r²SCAN on r²SCAN+rVV10 geometries predicts that a surface Y atom (bonded to 5 O, and to 2 C of the adsorbate; 1.6 Å below the adsorbate-free surface's top heavy atom) beside the adsorbed product of the step OH* + aniline → NHPh* + H2O on hydroxylated (111) surface of bixbyite-type Y2O3 with a bridging OH coverage of 3.1 nm⁻² (θ = 0.52 nm⁻²) (remark: the product may have lower forms) has a Q_Bader of Y (ground state) of 2.18 e and a Bader charge on Y in the core-hole state, including the charge of the hole of 2.46 e.